DFT results

Within HSE06, V_O + H near the interface of a-Al2O3 on a-SiO2 (2.1 Å into the a-Al2O3 from interface 1) (remark: one site in one model; shallow levels aren't counted; the passivant doesn't stay bonded at the defect; the defect moves or rebonds away from this site; includes a wider rearrangement of the stack; its depth differs with its charge) is found to have a stable charge state q at EF = EV (amorphous Al2O3) of 3 e and a q(EF = E_CBM), a-Al2O3 of -1 e.